{"formula": "bare cubic TaN(100), distorted", "case": "(ethylcyclopentadienyl)(pyrrolyl)ruthenium adsorbed, 1.54 nm² cell", "xc": "r2SCAN+rVV10", "remark": "a structure isn't fully relaxed; the adsorbed molecule has a nearly broken bond; the ideal slab's distortion is peculiar to this cell", "closest N···Ta contact, N of the molecule to Ta of the surface [Å]": 2.24, "closest Ru···N contact, Ru of the molecule to N of the surface [Å]": 2.07, "maximum Ru-C bond elongation upon adsorption [%]": 93, "Bader charge of the adsorbate [e]": -0.60}